DFT-HSE06 gives N on C's site next to interstitial N in 4H-SiC (P63mc) (4H polytype, charge +1, spin 1/2, on the quasi-cubic site of C, about Cs symmetry, nucleus: N with 4 Si at 1.85 to 1.92 Å, part of the defect, 3.78 Å from the atom with the most spin) an isotropic part of the nitrogen-14 hyperfine tensor of 7.10 MHz, a dipolar hyperfine coupling T of ¹⁴N (A∥ = A$_{iso}$ + 2T) of 0.63 MHz, a quadrupolar coupling constant C$_Q$ for nitrogen-14 of -0.98 MHz, an asymmetry parameter of the electric-field-gradient (EFG) tensor of 0.39, a net unpaired spin inside the atomic Voronoi polyhedron of 0.012 electrons and a s-orbital spin population in the atom's PAW sphere of 0.002 electrons.
DFT-HSE06 predicts that N on O's site next to a vacancy of O in Si2N2O (Cmc21) (charge 0, spin 1/2, about Cs symmetry, nucleus: N with 2 Si at 1.69 Å, part of the defect and with the most spin) has an isotropic part of the nitrogen-14 hyperfine tensor of 27.3 MHz, a dipolar hyperfine coupling T of ¹⁴N (A∥ = A$_{iso}$ + 2T) of 37.7 MHz, a quadrupolar coupling constant C$_Q$ for nitrogen-14 of 5.33 MHz, an asymmetry parameter of the electric-field-gradient (EFG) tensor of 0.44, a net unpaired spin inside the atomic Voronoi polyhedron of 0.817 electrons and a s-orbital spin population in the atom's PAW sphere of 0.020 electrons.
DD-PBE0 on HSE06 geometries predicts that a Zr dopant on a Si site ($\mathrm{Zr_{Si}}$) in beta-silicon nitride (charge -1, spin 1/2, about Cs symmetry, nucleus: N with 3 Si at 1.73 to 1.76 Å, 3.16 Å from the atom with the most spin) has an isotropic part of the nitrogen-14 hyperfine tensor of 23.6 MHz, a dipolar hyperfine coupling T of ¹⁴N (A∥ = A$_{iso}$ + 2T) of 1.26 MHz, a quadrupolar coupling constant C$_Q$ for nitrogen-14 of -2.16 MHz and a net unpaired spin inside the atomic Voronoi polyhedron of 0.048 electrons.
r2SCAN on HSE06 geometries predicts that an As dopant on a N site ($\mathrm{As_{N}}$) in aluminum nitride (charge +2, spin 1, about Cs symmetry, nucleus: N with 4 Al at 1.84 to 1.90 Å, 3.28 Å from the atom with the most spin, mean of 2 alike) (remark: in a test radical the isotropic part was over 25% off the all-electron value) has an isotropic part of the nitrogen-14 hyperfine tensor of 2.95 MHz and a dipolar hyperfine coupling T of ¹⁴N (A∥ = A$_{iso}$ + 2T) of 1.59 MHz.
PBEsol on HSE06 geometries predicts that a N dopant on an O site ($\mathrm{N_{O}}$) in baddeleyite-type hafnium oxide (charge +2, spin 1/2, on the O site with 3 Hf at a mean 2.08 Å, about C1 symmetry, nucleus: N with 1 O at 1.39 Å and 2 Hf at 2.14 to 2.24 Å, part of the defect and with the most spin) has an isotropic part of the nitrogen-14 hyperfine tensor of 22.2 MHz, a dipolar hyperfine coupling T of ¹⁴N (A∥ = A$_{iso}$ + 2T) of 35.8 MHz, a quadrupolar coupling constant C$_Q$ for nitrogen-14 of -6.59 MHz and a net unpaired spin inside the atomic Voronoi polyhedron of 0.703 electrons.
PBEsol on HSE06 geometries predicts that a nitrogen–boron divacancy ($\mathrm{V_{N}}$–$\mathrm{V_{B}}$) in cubic boron nitride (charge -1, spin 1/2, about Cs symmetry, nucleus: N with 4 B at 1.56 to 1.59 Å, 2.44 Å from the atom with the most spin) has an isotropic part of the nitrogen-14 hyperfine tensor of 5.36 MHz, a dipolar hyperfine coupling T of ¹⁴N (A∥ = A$_{iso}$ + 2T) of 1.96 MHz, a quadrupolar coupling constant C$_Q$ for nitrogen-14 of 0.05 MHz and a net unpaired spin inside the atomic Voronoi polyhedron of 0.032 electrons.
r2SCAN on HSE06 geometries predicts that a N dopant on an O site ($\mathrm{N_{O}}$) in cubic yttrium oxide (charge +2, spin 1/2, about C1 symmetry, nucleus: N with 1 O at 1.38 Å and 3 Y at 2.30 to 2.58 Å, part of the defect and with the most spin) (remark: in a test radical the isotropic part was over 25% off the all-electron value) has an isotropic part of the nitrogen-14 hyperfine tensor of 43.0 MHz and a dipolar hyperfine coupling T of ¹⁴N (A∥ = A$_{iso}$ + 2T) of 35.0 MHz.
DFT-HSE06 predicts that a Ga antisite on the N site ($\mathrm{Ga_{N}}$) in gallium nitride (charge 0, spin 1, about C3v symmetry, nucleus: N with 4 Ga at 1.93 to 1.97 Å, 3.25 Å from the atom with the most spin, mean of 6 alike) has an isotropic part of the nitrogen-14 hyperfine tensor of 10.4 MHz, a dipolar hyperfine coupling T of ¹⁴N (A∥ = A$_{iso}$ + 2T) of 1.82 MHz, a quadrupolar coupling constant C$_Q$ for nitrogen-14 of 0.39 MHz, an asymmetry parameter of the electric-field-gradient (EFG) tensor of 0.60, a net unpaired spin inside the atomic Voronoi polyhedron of 0.074 electrons and a s-orbital spin population in the atom's PAW sphere of 0.008 electrons.